{"formula": "WVC2", "sg": "#115", "xc": "PBEsol", "volume [Å³ per atom]": 11.9}
{"formula": "GaAlN2", "sg": "#123", "xc": "PET-OMAD-S (machine-learned potential)", "volume [Å³ per atom]": 8.9}